{"compound": "triclinic CaV₄O₄(PO₄)₄", "space_group": "P-1, triclinic", "method": "r²SCAN+U", "G-modulus [GPa]": 71.6, "tensile modulus [GPa]": 178, "transverse contraction ratio": 0.24, "crystal density [g/cc]": 3.38, "bulk modulus under hydrostatic loading [GPa]": 112, "Ranganathan–Ostoja-Starzewski anisotropy index": 0.20}
{"compound": "Rh2Pt3", "space_group": "I4/mmm", "method": "r2SCAN", "bulk modulus B0 [GPa]": 262}
{"compound": "monoclinic Cs₄Pa₃Ge₄O₁₇", "space_group": "C2/m, monoclinic", "method": "r2SCAN", "magnetization M [μB per atom]": 0.0}
{"compound": "CaRuRhP2", "space_group": "I-4m2", "method": "r2SCAN", "NN Rh–P separation [Å]": 2.35, "NN Ru–P separation [Å]": 2.35, "NN Ca–P separation [Å]": 3.08}